DFT results

r²SCAN gives rhombohedral CaMg2Au4In [No. 166] a real part of the dielectric function at 633 nm of -13 and an ε_2 at 633 nm of 19. r2SCAN+rVV10 predicts that orthorhombic CaIn2As [No. 38] has a real part of the dielectric function at 633 nm of 2.2 and an ε_2 at 633 nm of 16. r²SCAN gives ScHfPd4 [C2/m] a real part of the dielectric function at 633 nm of 3.1 and an ε_2 at 633 nm of 9.8. r²SCAN predicts that orthorhombic Sr3Au2Al3 [No. 63] has a real part of the dielectric function at 633 nm of -4.2 and an ε_2 at 633 nm of 11. r²SCAN predicts that orthorhombic PdAgGa4 [No. 70] has a real part of the dielectric function at 633 nm of -8.7 and an ε_2 at 633 nm of 30. r²SCAN gives KCuCoSe3 [P21/m] a real part of the dielectric function at 633 nm of 7.6 and an ε_2 at 633 nm of 12. r²SCAN predicts that tetragonal La2Pt4InGe3 [No. 115] has a real part of the dielectric function at 633 nm of -1.3 and an ε_2 at 633 nm of 11. r2SCAN+rVV10 gives La3Sb [Pm-3m] a real part of the dielectric function at 633 nm of -12 and an ε_2 at 633 nm of 15. r²SCAN gives tetragonal Ta2Cu [No. 139] a real part of the dielectric function at 633 nm of -2.1 and an ε_2 at 633 nm of 19. r²SCAN gives orthorhombic Tb2Mg3Ni2 [No. 65] a real part of the dielectric function at 633 nm of -10 and an ε_2 at 633 nm of 18. r²SCAN gives hexagonal ordered Ba0.5Ca0.5Ni2Si [No. 187] a real part of the dielectric function at 633 nm of -2.7 and an ε_2 at 633 nm of 11. r²SCAN gives cubic Pt7Sb [No. 225] a real part of the dielectric function at 633 nm of -3.2 and an ε_2 at 633 nm of 23. r²SCAN predicts that monoclinic In5Ga6Sn [No. 12] has a real part of the dielectric function at 633 nm of -47 and an ε_2 at 633 nm of 23. r²SCAN predicts that cubic CaLaCuGe [No. 216] has a real part of the dielectric function at 633 nm of 5.0 and an ε_2 at 633 nm of 14. r²SCAN gives SrPd2Ga3 [P6/mmm] a real part of the dielectric function at 633 nm of -8.5 and an ε_2 at 633 nm of 8.7. r²SCAN predicts that tetragonal MnRuSi2 [No. 123] has a real part of the dielectric function at 633 nm of 8.0 and an ε_2 at 633 nm of 9.5. r²SCAN gives tetragonal BaPt4Ga4 [No. 137] a real part of the dielectric function at 633 nm of -8.4 and an ε_2 at 633 nm of 19. r²SCAN predicts that tetragonal MgAgZn2 [No. 99] has a real part of the dielectric function at 633 nm of -27 and an ε_2 at 633 nm of 33. r²SCAN predicts that tetragonal Na3Tl5 [No. 139] has a real part of the dielectric function at 633 nm of -20 and an ε_2 at 633 nm of 6.6. r²SCAN gives orthorhombic Ti2NbRh5 [No. 55] a real part of the dielectric function at 633 nm of 9.1 and an ε_2 at 633 nm of 31. r²SCAN gives monoclinic Nb6C5 a real part of the dielectric function at 633 nm of -2.6 and an ε_2 at 633 nm of 27. r²SCAN predicts that orthorhombic SrAg2ZnSn [No. 44] has a real part of the dielectric function at 633 nm of -9.7 and an ε_2 at 633 nm of 24. r²SCAN predicts that rhombohedral LaAmO4 [No. 166] has a real part of the dielectric function at 633 nm of 4.8 and an ε_2 at 633 nm of 4.4. r²SCAN predicts that orthorhombic Zr4RhC2 [No. 63] has a real part of the dielectric function at 633 nm of 0.87 and an ε_2 at 633 nm of 15. r²SCAN predicts that cubic MgZrRhIr [No. 216] has a real part of the dielectric function at 633 nm of -3.5 and an ε_2 at 633 nm of 14. r²SCAN gives V6W5Al [Cmmm] a real part of the dielectric function at 633 nm of -2.1 and an ε_2 at 633 nm of 26. r²SCAN predicts that orthorhombic Y3ScSi2C [No. 71] has a real part of the dielectric function at 633 nm of 8.0 and an ε_2 at 633 nm of 20. r2SCAN+U predicts that rhombohedral EuVF6 [No. 148] has a real part of the dielectric function at 633 nm of 2.3 and an ε_2 at 633 nm of 0.05. r²SCAN gives hexagonal Laves phase ReBe2 a real part of the dielectric function at 633 nm of -4.4 and an ε_2 at 633 nm of 26. r2SCAN+rVV10 predicts that monoclinic CeAg3Br2Cl6 [No. 12] has a real part of the dielectric function at 633 nm of 2.8 and an ε_2 at 633 nm of 1.9. r²SCAN gives hexagonal Ba5Ga2Al3Pb [No. 187] a real part of the dielectric function at 633 nm of 2.3 and an ε_2 at 633 nm of 20. r²SCAN predicts that hexagonal Zr4AlSnN2 [No. 187] has a real part of the dielectric function at 633 nm of 4.5 and an ε_2 at 633 nm of 19.